DFT results

r2SCAN+rVV10 predicts that antimony-121 Mössbauer spectra of GeSb2Te4 (space group R3m) has a mean isomer shift against InSb of -5.96 mm/s.